A (100) slab of LaCuZnGa2 (I-4m2, no. 119) (8.5 Å film) was studied in r2SCAN, where its electron work function equals 3.64 eV.

Within HSE06, Cd substituting for Al in CaMgAl4 (F-43m) (25% Cd) is found to have an electronic density of states near the Fermi level (within about 0.4 eV) of 0.456 states/eV per atom.